First-principles data

HSE06 on r²SCAN geometries gives an ordered substitutional alloy with B occupying 1/8 of the Si sites in Si [No. 227] (neutral Si7B supercell, space group P-43m, (111)[11-2] shear, all other stress components relaxed) (remark: on a coarse k-mesh that may miss the band edges) an E_g at the highest stress reached in r2SCAN (highest filled to lowest empty state, 0 if the impurity supplies carriers) of 0.00 eV.